{"compound": "FHO2Po", "space_group": "No. 19", "method": "r2SCAN+rVV10", "magnetic moment [μB per atom]": 0.00}
{"compound": "Os2Zr", "space_group": "No. 139", "method": "r²SCAN", "magnetic moment [μB per atom]": 0.00}
{"compound": "Ba5Nb2Pd4", "space_group": "No. 123", "method": "PBEsol", "magnetic moment [μB per atom]": 0.00}
{"compound": "Ag3BrTe", "space_group": "No. 9", "method": "PBE", "magnetic moment [μB per atom]": 0.00}
{"compound": "FHKNa", "space_group": "No. 160", "method": "r2SCAN+rVV10", "magnetic moment [μB per atom]": 0.00}
{"compound": "NaAlI4", "space_group": "Pmn21", "method": "r2SCAN+rVV10", "magnetic moment [μB per atom]": 0.00}
{"compound": "BeIr2Lu2", "space_group": "No. 71", "method": "PBEsol", "magnetic moment [μB per atom]": 0.00}
{"compound": "As2Ge3Pt4Se3", "space_group": "No. 146", "method": "r²SCAN", "magnetic moment [μB per atom]": 0.00}
{"compound": "O7SbSm3", "space_group": "No. 38", "method": "r2SCANh", "remark": "4f moments left out", "magnetic moment [μB per atom]": 0.00}
{"compound": "Ag2BeGeTe4", "space_group": "No. 82", "method": "r2SCAN+rVV10", "magnetic moment [μB per atom]": 0.00}
{"compound": "BiHgSbSn", "space_group": "No. 164", "method": "r²SCAN", "magnetic moment [μB per atom]": 0.00}
{"compound": "MgB5", "space_group": "C2/m", "method": "r²SCAN", "magnetic moment [μB per atom]": 0.00}
{"compound": "As2IrReTe2", "space_group": "No. 2", "method": "r2SCAN+rVV10", "magnetic moment [μB per atom]": 0.00}
{"compound": "AgTe2", "space_group": "Pnnm", "method": "r²SCAN", "magnetic moment [μB per atom]": 0.00}
{"compound": "rock-salt InAs", "space_group": "Fm-3m", "method": "r²SCAN", "magnetic moment [μB per atom]": 0.00}
{"compound": "Nb3S8Sc", "space_group": "No. 164", "method": "r²SCAN", "magnetic moment [μB per atom]": 0.00}
{"compound": "BiHgO2I", "space_group": "P4mm", "method": "rev-vdW-DF2", "magnetic moment [μB per atom]": 0.00}
{"compound": "Hf2PtSi", "space_group": "No. 38", "method": "rev-vdW-DF2", "magnetic moment [μB per atom]": 0.00}
{"compound": "Cu3KSe3", "space_group": "No. 223", "method": "r2SCAN+rVV10", "magnetic moment [μB per atom]": 0.00}
{"compound": "PbPtRhSb", "space_group": "No. 156", "method": "r²SCAN", "magnetic moment [μB per atom]": 0.00}
{"compound": "rubidium tribromide (RbBr3)", "space_group": "No. 140", "method": "r²SCAN", "magnetic moment [μB per atom]": 0.00}
{"compound": "MgRh2Sn2Ti2", "space_group": "No. 122", "method": "r²SCAN", "magnetic moment [μB per atom]": 0.00}
{"compound": "B2BrClSe6Tl8", "space_group": "No. 156", "method": "r²SCAN", "magnetic moment [μB per atom]": 0.00}
{"compound": "PSi21Tc13Zn", "space_group": "No. 2", "method": "r²SCAN", "magnetic moment [μB per atom]": 0.00}